Computed values

According to DFT (r2SCAN), YZrCo2 [#123] has an average volume per atom of 17.8 Å³/atom.

According to OFR2, SrN6 [P21/m] (+1.5% uniaxial strain along [100]) has a computed E_gap of 3.88 eV.

According to DFT (PBEsol), Sr2YScAg4Zn4 [#12] (+2.25% shear strain between [001] and [010]) has a mean density of states in a window of roughly ±0.4 eV centred on EF of 0.727 states/eV per atom, a strain-induced change in total energy of 0.580 meV atom⁻¹ and a σ_shear of 0.420 GPa.

According to HSEsol, Ba2SnTiO6 [P4/mmm] (started as Pmm2) has a computed smallest valence-to-conduction band gap at the same k-point of 4.387 eV.

According to DFT (PBEsol), FeSn2 [Fddd] has a magnetic moment per atom of 0.52 μ_B/atom.

At the rMS-RPBEl level, La6LuGaO [#216] shows an average volume per atom of 30.4 Å³/atom.

At the SevenNet-0 (machine-learned potential) level, Ru5Co [#47] shows an average volume per atom of 13.6 Å³/atom.

According to SevenNet-0 (machine-learned potential), NbNiSi [#74] has a bulk modulus B0 of 206 GPa.

At the MACE-MPA-0 (machine-learned potential) level, Zr3PtS8 [#164] (remark: doubtful: it includes the strain energy of another functional's geometry) shows a heat of formation of -1.21 eV per atom.

According to rSCAN, Sc2GeTe4 [#119] (remark: doubtful: it includes the strain energy of another functional's geometry) has a heat of formation of -0.93 eV per atom.

At the hybrid DFT (HSE06) level, Bi2SbS4 [Imma] (-1% uniaxial strain along [100]) shows a computed E_gap of 0.00 eV.

At the DFT (PBEsol) level, CdMnSSe [#25] shows a crystal density of 4.709 g/cc, a nearest-neighbor distance averaged over all atoms of 2.491 Å, a lattice parameter a of 4.139 Å, a unit-cell parameter b of 4.142 Å, a unit-cell edge length c of 11.46 Å and an average Mn-site bond length (4 nearest neighbors) of 2.439 Å.

At the MACE-MPA-0 (machine-learned potential) level, HgIn2O4 [Fd-3m] shows an average volume per atom of 14.9 Å³/atom.

At the DFT (PBEsol) level, Cd3Zn5S6Te2 [#156] shows a Hill-averaged shear modulus GH of 23.30 GPa, an aggregate Young's modulus Y (VRH) of 62.11 GPa, a C11 of 93.67 GPa, a C12 of 47.10 GPa and a C13 of 40.77 GPa.

According to WC, Cr2Cu2SbS6 [#12] (spins parallel) has a computed E_gap of 0.34 eV.

According to HLE16, copper(II) molybdate [#63] (+1.6% uniaxial strain along [100]) has a magnetic moment per atom of 0.17 μ_B/atom.

According to r2SCAN+D3(BJ), AuGaSSe [#156] has a bulk modulus B0 of 19 GPa.

According to PET-OMat-S (machine-learned potential), Sc3As4 [I-43d] (remark: without LO-TO splitting) has a highest optical phonon frequency at Γ of 237 cm-1.

According to DFT (PBEsol), Mo5V3 [#65] has an average volume per atom of 14.4 Å³/atom.

At the r2SCAN+D3(BJ) level, copper(I) dicyanamide [#63] (+2% uniaxial strain along [001], other dimensions held) (remark: doubtful: it relaxed to a cell whose proportions differ from the given one's by over 8%) shows a me* of 0.37 m_e.

According to DFT (PBEsol), CrTa4NbSi6 [P2/m] has an average volume per atom of 16.1 Å³/atom.

At the PET-OMat-S (machine-learned potential) level, AlB2-type YB2 [P6/mmm] shows a Hill-averaged shear modulus GH of 147.3 GPa, an aggregate Young's modulus Y (VRH) of 332.8 GPa, a C11 of 333.2 GPa, a C12 of 36.01 GPa, a C13 of 73.59 GPa and a C33 of 315.4 GPa.

According to DFT (r2SCAN), InGa3Sb3As7 [#160] (remark: doubtful: it relaxed to a cell whose proportions differ from the given one's by over 8%) has a heat of formation of -0.09 eV per atom.

According to DFT (r2SCAN), ScBiO4 [#65] (+1% biaxial strain in the (010) plane) (remark: doubtful: two programs disagree under PBEsol) has an imaginary part of the refractive index at 589 nm of 0.341, a refractive index at a wavelength of 193 nm of 2.341 and an imaginary part of the refractive index at 193 nm of 1.518.